First-principles data

Ti5In2N3 (R-3m), Zn at the In position, 1 of 8 replaced; LDA; density of states within about 0.4 eV of the Fermi energy: 0.519 states/eV per atom
BaPdSn3 (I4mm), neutral vacancy on the Sn sublattice (8-fold site), 25-atom supercell; r²SCAN+D3(BJ); density of states within about 0.4 eV of the Fermi energy: 0.385 states/eV per atom